Fe_{Al} (next to 4 Al and 8 Ni) in Ni5Al3 (Cmmm) (sublattice concentration 1/12) was studied in PET-OMat-S (machine-learned potential), where its substitution energy equals 1.5 eV.
Within r²SCAN+D3(BJ)-ATM, Zn substituting for Hg (site 1 of 2) in MgCd2Hg2Te5 (Cm) (1 in 6) is found to have a substitution energy of -0.7 eV.
Within PBEsol, In_{Ge} in BaNiGe (Pnma) (sublattice concentration 1/8) is found to have a substitution energy of 0.9 eV.
Within r2SCAN, S substituting for Cl in Rb2GeCl4Br2 (I4/mmm) (1 in 16) is found to have a substitution energy of 3.0 eV.
N substituting for Se (site 3 of 4) in 6R-TaSe2 (R3m) (1 in 16) was studied in r2SCAN (remark: doubtful: it includes the strain energy of another functional's geometry), where its substitution energy equals 0.7 eV.
Within PBEsol, Al_{Sn} in NiCuSn2 (P-3m1) (sublattice concentration 1/18) is found to have a substitution energy of 0.1 eV.
Within r2SCAN, Ag_{Pt} in PtPd4InGe (P4/mmm) (sublattice concentration 1/4) is found to have a substitution energy of 0.1 eV.
Bi substituting for Ca in BaCaGe (Pnma) (1 in 8) was studied in LDA (remark: doubtful: it includes the strain energy of another functional's geometry), where its substitution energy equals 0.5 eV.
Within HSE06, Ge_{Ga} in Zr6CuGa2 (P31m) (sublattice concentration 1/12) (remark: doubtful: the cells may differ in a second way, such as a distortion that only some of them made, so their differences needn't come from the stated change) is found to have a substitution energy of -0.8 eV.
Y_{Sc} in Sc3IrO6 (R-3) (sublattice concentration 1/12) was studied in LDA (remark: doubtful: it includes the strain energy of another functional's geometry), where its substitution energy equals 0.2 eV.
Ag_{Ir} (next to 2 Fe, 8 Ir and 2 Pt) in FeIr6Pt (P4/mmm) (sublattice concentration 1/24) was studied in PBEsol, where its substitution energy equals 1.0 eV.
B_{C} (4-fold site) in GeSi3C3Sn (Amm2) (sublattice concentration 1/12) was studied in r²SCAN-L (remark: doubtful: it includes the strain energy of another functional's geometry), where its substitution energy equals -0.2 eV.
Al substituting for Ga in CaRh2GaSi (I4mm) (1 in 5) was studied in BEEF-vdW, where its substitution energy equals -0.1 eV.
Within LDA, Sb_{Po} (site 2 of 2) in Cs3PoSe (P-6) (sublattice concentration 1/6) (remark: doubtful: it includes the strain energy of another functional's geometry) is found to have a substitution energy of 2.2 eV.
Within PET-MAD-S 1.6 (machine-learned potential), S_{C} (site 3 of 3) in Ti8C4O3 (C2/m) (sublattice concentration 1/8) is found to have a substitution energy of 0.3 eV.
Within r2SCAN, Cd_{Zn} in Mg2ScZn (P4mm) (sublattice concentration 1/8) is found to have a substitution energy of 0.2 eV.
Within MACE-MPA-0 (machine-learned potential), Hg_{Ag} (site 2 of 3) in Ni2AgIn (P-6m2) (sublattice concentration 1/9) is found to have a substitution energy of -0.3 eV.
Within PBEsol, Zn_{Co} in NbCo4Cu (F-43m) (sublattice concentration 1/16) is found to have a substitution energy of 0.1 eV.
Mo_{Nb} (site 2 of 2) in Ti2Si3Nb2C7 (Cm) (sublattice concentration 1/6) was studied in HSE06 (remark: doubtful: it includes the strain energy of another functional's geometry), where its substitution energy equals 1.2 eV.
B_{N} in Hf2InN (R-3m) (sublattice concentration 1/7) was studied in HSE06 (remark: doubtful), where its substitution energy equals 1.1 eV.
Within r2SCAN, O_{Cl} (site 1 of 2) in KNa2YCl6 (R3) (sublattice concentration 1/18) is found to have a substitution energy of 2.3 eV.
A substitutional B impurity at the Zn site in ordered Cd₀.₂₅Hg₀.₅Zn₀.₂₅S (#121) (1 in 4) was studied in PET-OMat-S (machine-learned potential), where its substitution energy equals 1.8 eV.
Mn_{Ta} in TaPd (P4/nmm) (sublattice concentration 1/16) was studied in PET-OMat-S (machine-learned potential), where its substitution energy equals 1.0 eV.
Ge_{C} (site 2 of 3) in NbSi4C5 (I-4m2) (sublattice concentration 1/25) was studied in r²SCAN+SOC (remark: doubtful: it includes the strain energy of another functional's geometry), where its substitution energy equals 3.8 eV.